ωB97M-V/SMD//B3LYP-D4 gives aqueous Si-Ge scission with F⁻ as the etching species (SiHF2-GeH3 cluster for SiGe) (3 added explicit waters, c(etchant) = 1 mol/L, along the associative path) (remark: this method missed its lab check; no saddle was found, so a constrained structure stands in for it) an electronic energy of the first transition state (Si-F bond formation) relative to the separated reactants of -25.6 kJ mol⁻¹. RPBE//rev-vdW-DF2 predicts that the reaction cyclo[CCCHCHCCHCHCH]* → CCHCHCHCCHCHC* on Rh(111) has an activation barrier relative to the adsorbed reactant of 1.00 eV. LAK on r²SCAN geometries predicts that an O atom (neighbours Ga at 1.82 Å (which has 3 O), Ga at 1.89 Å (4 O), Zn at 1.93 Å (3 O); 2.92 Å from the defect) at an O vacancy (charge +2; the missing O was bonded to 2 Ga and 2 Zn; nearest metals Ga at 2.5 Å, Zn at 2.6 Å, Zn at 3.0 Å, Ga at 3.1 Å and Zn at 3.1 Å) in amorphous Ga-Zn oxide (Ga:Zn = 1:1) (remark: such values missed their lab check; a learned potential made the glass) has a ¹⁷O quadrupole coupling C_Q (eQV_zz/h) of 6.29 MHz and an asymmetry η_Q of the quadrupole coupling tensor of 0.15. LAK on r²SCAN geometries predicts that an O atom (bonded to 1 In and 3 Zn; 3.75 Å from the defect) at an O vacancy holding two H (charge 0; as two H on metals; the missing O was bonded to 3 In and 1 Zn; nearest metals Zn at 1.9 Å, In at 2.2 Å, In at 2.2 Å, In at 2.3 Å and Ga at 3.1 Å) in a-InGaZnO4 model prepared by cooling at 3 K/ps (remark: such values missed their lab check; a learned potential made the glass) has a ¹⁷O quadrupole coupling C_Q (eQV_zz/h) of -2.03 MHz. transition-state theory on rev-vdW-DF2//r²SCAN+rVV10 gives the reaction O-H* + Ru(EtCp)2 → O-Ru(EtCp)* + EtCpH (Ru(EtCp)2 = bis(ethylcyclopentadienyl)ruthenium) at a full inhibitor layer of butyltrihydroxysilane (bound by Si(nBu)(OH)3 → SiC4H11O3* + H*; 2.8 per nm²) on methylated amorphous SiO2 (a model of SiOCH), with 2.8 Si-CH3 and 1.4 OH per nm² (1.45 nm² cell, gas at 10 Pa) (remark: not checked against measurements; a higher saddle may lie on the way; a lower path may exist; one patch of a glass that a learned potential made; the slab may have a lower form; with estimated vibrations) a log10 of the first-order rate constant for reaction of the adsorbed species, in s⁻¹, at 250 °C of -27.2. r²SCAN with semicore states predicts that an In atom (bonded to 5 O at 2.03 to 2.35 Å) in amorphous InZnO_x (In/Zn = 1/2) (defect-free, melt-quenched sample 2) (remark: such values missed their lab check, which had only other elements; a learned potential made the glass) has a nuclear quadrupole interaction constant C_Q(¹¹⁵In) of 269 MHz. ωB97M-V/SMD//B3LYP-D4 with 12 explicit outer waters predicts that aqueous [Ru(NO3)3(H2O)3] (octahedral, doublet, ligand bound by 3 O; ligand, in any protonation state: nitrate) has a total IAO charge on the outer water molecules of 0.31 e. one-shot HSE06 on r²SCAN+rVV10 orbitals and geometries gives a polar o-phase (Pca21) ZrO2 (011) film with 8 layers of metal ions and vacuum on both sides (polar axis ∥ c, biaxial strain ε = -1.5%, uncapped, P+ and P− faces as in the as-cut film) (remark: not checked against measurements; the film left that phase as it relaxed, and what it became depends on the search) a surface excess energy per unit area, averaged over both sides and referenced to the equally strained crystal of 1.132 J/m2 and a total energy referenced to the zero-strain bulk monoclinic phase (space group P21/c) of 401.2 meV per cation.